r2SCAN+rVV10 gives melt-quenched amorphous Nb₀.₆₇La₀.₃₃O₂.₁₇ (remark: a learned potential made the glass) a Born effective charge averaged over La atoms of 4.57 e, a Born effective charge averaged over Nb atoms of 5.71 e and a Born effective charge averaged over O atoms of -2.45 e.